Within rSCAN, TaNbRu2 (space group P4/mmm) (remark: doubtful: it includes the strain energy of another functional's geometry) is found to have a formation enthalpy of -0.31 eV per atom. Ca3Cu8 (space group Im-3m) was studied in DFT (r2SCAN), where its formation enthalpy equals -0.08 eV per atom. Al3 Ga1 N6 Y2 (space group Cm) was studied in DFT-PBE (remark: doubtful: it includes the strain energy of another functional's geometry), where its formation enthalpy equals -1.09 eV per atom. Pb1 Si1 (space group P63mc) was studied in DFT (r2SCAN) (remark: doubtful: it includes the strain energy of another functional's geometry), where its formation enthalpy equals 0.47 eV per atom. Within SevenNet-l3i5 (machine-learned potential), Al2 As1 Ga1 N4 (space group P-42m) is found to have a formation enthalpy of -0.52 eV per atom. Within DFT-PBE, Bi2 Li1 Nb1 O6 (space group Pm) (remark: doubtful: it includes the strain energy of another functional's geometry) is found to have a formation enthalpy of -1.86 eV per atom. Se8 Sn3 Zr1 (space group P-3m1) was studied in r²SCAN+rVV10+SOC (remark: doubtful: it includes the strain energy of another functional's geometry), where its formation enthalpy equals -0.70 eV per atom. Within AM05, Bi1 In1 La1 (space group I41md) (remark: doubtful: it includes the strain energy of another functional's geometry) is found to have a formation enthalpy of -0.48 eV per atom.